crystal  symmetry  method  result  measured
VCa2O3  P-3m1  r²SCAN+U  net magnetization 0.00 μB/atom  -
MnNaAs  P4/nmm  r²SCAN  shear modulus 28.4 GPa; elastic modulus 68.9 GPa; Poisson's ratio ν 0.22; ρ 4.13 g/cm³; B 40.4 GPa; A_U 0.28  density = 4.09 g/cm³ (Cu2Sb type, measured density)
K3NpCl6  P21/c  r²SCAN+U  Np magnetic moment 3.70 μB  -
Ir2Mg5Sr  Immm  r²SCAN  formation enthalpy -0.31 eV per atom  -